{"formula": "La2Se3", "sg": "P2_1/m, monoclinic", "case": "(100) slab, 8.2 Å film", "xc": "OFR2", "EA [eV]": 3.65}
{"formula": "Ag4LaMg5", "sg": "P4/mmm, tetragonal", "case": "(101) slab, 9.7 Å film", "xc": "hybrid DFT (HSE06)", "workfunction [eV]": 3.52}
{"formula": "NiCo3B4", "sg": "Pm, monoclinic", "xc": "optPBE-vdW", "enthalpy of formation [eV atom⁻¹]": -0.32}
{"formula": "Cs3NaTe4", "sg": "Immm", "xc": "hybrid DFT (HSE06)", "calculated Eg [eV]": 0.98}